First-principles data

[DFT (PBEsol)] lanthanum nickel gallium silicide La2NiGaSi2 (Imm2, orthorhombic), (100)-oriented surface, 6.2 Å film: work function = 3.7 eV
[r2SCAN meta-GGA] Mg-Zr-Pt compound MgZr2Pt, slab model of the (110) surface, about 12 Å thick, with Ca for the outermost Mg: work function = 3.2 eV